DFT results

[DD-PBE0 on HSE06 geometries] beta-silicon nitride, C(Si)-O(N) pair, charge 0, spin 1/2, on the N site with 3 Si at a mean 1.73 Å, about Cs symmetry, nucleus: Si with 4 N at 1.72 to 1.76 Å, 2.72 Å from the atom with the most spin, mean of 2 alike (remark: the isotropic part lacks core polarization): ²⁹Si isotropic hf coupling (A_xx + A_yy + A_zz)/3 = -33.5 MHz, anisotropic HF interaction constant b for ²⁹Si (defined by A∥ = a + 2b) = -1.97 MHz
[DD-PBE0 on HSE06 geometries] silicon-I, Be(Si), charge -1, spin 1/2, about C3v symmetry, nucleus: Si with 4 Si at 2.36 to 2.37 Å, 3.93 Å from the atom with the most spin, mean of 3 alike (remark: probably depends on the cell's size; the isotropic part lacks core polarization): ²⁹Si isotropic hf coupling (A_xx + A_yy + A_zz)/3 = -6.08 MHz, anisotropic HF interaction constant b for ²⁹Si (defined by A∥ = a + 2b) = -3.77 MHz
[DD-PBE0 on HSE06 geometries] 4H-silicon carbide in P6_3mc, B(C)-O(C) pair, 4H polytype, charge 0, spin 1/2, on the hexagonal site of C and the quasi-cubic site of C, about Cs symmetry, nucleus: Si with 4 C at 1.86 to 1.90 Å, 3.09 Å from the atom with the most spin, mean of 2 alike (remark: the isotropic part lacks core polarization): ²⁹Si isotropic hf coupling (A_xx + A_yy + A_zz)/3 = -29.1 MHz, anisotropic HF interaction constant b for ²⁹Si (defined by A∥ = a + 2b) = -1.15 MHz